Computed values

## MgZnCdHgSe₄ in I4̄
PBEsol+U results
remark: doubtful: it includes the strain energy of another functional's geometry
alloy formation enthalpy from the I4̄2m parent compounds Mg₂CdHgSe₄ and Zn₂CdHgSe₄: 0.274 meV atom⁻¹

## La₂PtGe₃ in Pmm2
HSE06 results
atomic volume: 23.2 Å^3/atom

## Pb₂CdSnTe₄ in R3m
HISS results
atomic volume: 32.5 Å^3/atom

## KYPo₂ in P6₃/mmc
vdW-DF-C09 results
atomic volume: 36.7 Å^3/atom

## GaSb₂BP₄ in Pm
LAK results
theoretical VBM–CBM gap: 1.33 eV

## V₂Rh₃ in Immm, under 16 GPa pressure
PBEsol results
softest optical mode frequency at q = 0 (negative if unstable): 103.4 1/cm

## SrCa3O4 in Pm-3m, +3% biaxial strain in the (001) plane, other dimensions held
PBEsol+D3(BJ) results
εs: 28.0

## sodium peroxide in P6₃/mmc
r2SCAN results
formation energy: -1.18 eV/atom
experiment: Na2O2 (P-62m): formation enthalpy -504.6 kJ/mol (298 K)